First-principles data

compound	case	method	remark	result
gas-phase reaction cyclo[CH2CH2CH2CHCH] → cyclo[CH2CH2CHCHCH] + H	-	a collision-limit estimate on ωB97M(2)//PBE0-D3(BJ) with Lindemann falloff	not checked against measurements	log10 of an upper bound on the rate constant in s⁻¹ (300 °C, in 100 Pa of N2) -15.5
wz-GaN:Mg,Ta with 16.7% Mg and 8.33% Ta as percentages of all cation sites	σ = 0, single SQS configuration, Ga36Mg8Ta4N48	DFT (r2SCAN)	not checked against measurements	longitudinal sound speed along c at open circuit 7.30 km/s
SiO2 on 4H-SiC(0001) and (000-1) (model 4)	C atom (bonded to 1 C at 1.64 Å and 3 Si at 1.92 to 1.94 Å; 2.1 Å from the defect's centre; 1.3 Å into the 4H-SiC from the interface at the Si face (0001) of 4H-SiC) at a C dangling bond (backed by three C, a C on a Si site of the top layer) with added Cl (charge 0; at the interface at the Si face (0001) of 4H-SiC) in a stack	r2SCAN ΔSCF on HSE06 geometries	atoms' shifts narrowly missed their lab check; one small model of the interface	core-level C 1s binding-energy shift (relative to the mean line inside the 4H-SiC without the defect) 0.78 eV
an O vacancy with added H near the interface of amorphous Al2O3 on amorphous InGaZn4O7	6.4 Å into the amorphous InGaZn4O7 from interface 1	DFT (r2SCAN)	one site in one model; a lower structure may be missing; the passivant doesn't stay bonded at the defect; includes a wider rearrangement of the stack; not checked against measurements	binding energy (positive if bound) relative to a free H atom (charge +2 before and after) 2.99 eV; binding energy (positive if bound) relative to a free H atom (Fermi level at the VBM of amorphous InGaZn4O7) 4.37 eV; binding energy (positive if bound) relative to a free H atom (Fermi level at mid-gap of amorphous InGaZn4O7) 3.71 eV
intermediate in the gas-phase protonolysis reaction NbBr5 + N2H4 → Nb(NH2NH)Br4 + HBr	spin singlet, having only the reactant's H-N and the product's Nb-N among the reacting bonds	ωB97X-D3(BJ)	-	Nb-Br distance (bond that the reaction breaks) 4.13 Å; Nb-Br Mayer bond order (bond that the reaction breaks) 0.06; H-N distance (bond that the reaction breaks) 1.07 Å; H-N Mayer bond order (bond that the reaction breaks) 0.78; Nb-N distance (bond that the reaction forms) 2.17 Å; Nb-N Mayer bond order (bond that the reaction forms) 1.26
α-cristobalite SiO2(101) surface with 4.9 single silanols/nm²	etch step (*O)3HfF + HCl(g) → (*O)2HfClF···*OH (HCl adding across the Hf-O back bond; Hf in place of the reacting Si atom), cell area 1.63 nm²	RPBE//r2SCAN+rVV10	r2SCAN+rVV10 missed its lab check on barriers; a lower adsorbed state, with the proton already passed, may exist	activation barrier (from the adsorbed state) 0.27 eV
pristine (0001) face of the α polymorph of Al2O3	ordered monolayer of the carboxylic acid C13H10O2 (R-COOH → RCOO* + H*, R = biphenyl-4-yl, H* on a surface anion), 5.11 molecules/nm², 2 per cell	r2SCAN+rVV10 on rev-vdW-DF2 geometries	this kind of calculation missed its lab check; such changes were mostly too negative	change in work function on coating (the step in the vacuum level, with no band bending) -0.96 eV
dissociation of adsorbed CHNH into adsorbed CH and NH on the Si-terminated (112) surface of tetragonal MoSi2	-	harmonic transition-state theory on optB88-vdW//rev-vdW-DF2	the same calculation in rev-vdW-DF2 missed its lab check on barriers; the surface itself rearranges	log10 of the backward rate constant in s⁻¹ (300 °C, per site at unit coverages) -4.7